HfTiNi4 (space group F-43m), neutral Ti-on-Ni antisite, 24-atom cell | MS0 | density of electronic states g(E) within roughly 0.4 eV on either side of the Fermi level: 0.937 states/eV per atom
AuPtCa4 (space group P4/mmm) | vdW-DF-C09 | mean atomic volume: 28.7 Å3/atom
GaIn2Al2Pt (space group P-4m2) | MACE-MPA-0 (machine-learned potential) | ΘD (elastic): 208.4 K
La2Pd6Al (space group P-3m1) | r2SCAN+SOC | computed band gap: 0.00 eV
CaNi5In (space group C2/m) | GGA-PBEsol | density of electronic states g(E) within roughly 0.4 eV on either side of the Fermi level: 1.062 states/eV per atom | DOS spin polarization near EF: -20.72 % | maximum atom-resolved spin moment: 0.347 μ_B
Sb2Se2Te (space group R3m), Re dopant on a Sb site (Re_Sb) (next to 6 Se), 7.14% Re doping | r2SCAN+rVV10 | net spin magnetic moment per cell: 2 μ_B | maximum atom-resolved spin moment: 1.280 μ_B
TiAl3-type InPd3, Fe dopant on a Pd site (Fe_Pd) (site 2 of 2), 1 of 24 replaced | BEEF-vdW | density of electronic states g(E) within roughly 0.4 eV on either side of the Fermi level: 0.508 states/eV per atom | DOS spin polarization near EF: -19.91 % | net spin magnetic moment per cell: 3.415 μ_B | maximum atom-resolved spin moment: 3.022 μ_B
AgGaP2S6 (space group C2), sheet, 2 layers | PET-OMat-S+D3(BJ) (machine-learned potential) | cleaving energy: 0.32 J/m²
TiCrAgS4 (space group P2/m), neutral Cr on the Ti site (Cr_Ti), 28-atom simulation cell | r2SCAN+rVV10 | net spin magnetic moment per cell: 14.05 μ_B | maximum atom-resolved spin moment: 2.791 μ_B
Ga2InP2Sb(010) slab (space group Cm), 4.1-Å-thick slab | HSE | computed band gap: 2.31 eV
Y2Zn4GaAl3 (space group P-4m2), Sn substituting for Ga, 1 in 4 | HSE | ΔE_sub: 0.44 eV
SnNb4C2S (space group P-6m2) | GGA-PBEsol | E_form: -0.75 eV/atom
ZrFe6Ge6 (space group P6/mmm), (10-11) surface, 3.8 Å film | GGA-PBEsol (remark: not the ground state) | computed band gap: 0.00 eV
L12 Ni3Ge | HSE | computed band gap: 0.00 eV
CoNi, (001) film, about 8 Å thick ({10-11} on the underlying hexagonal axes), with Ir for the outermost Co | r²SCAN | magnetic moment per atom: 0.96 Bohr magnetons per atom
Zn3GeSb4 (space group I-42m) | HSE12 | density of electronic states g(E) within roughly 0.4 eV on either side of the Fermi level: 0.396 states/eV per atom